Simulation summary

LaAgGa (Imm2, no. 44); r2SCAN meta-GGA; product of resistivity and electron mean free path along the least favourable axis: 38.1 ×10⁻¹⁶ Ω m²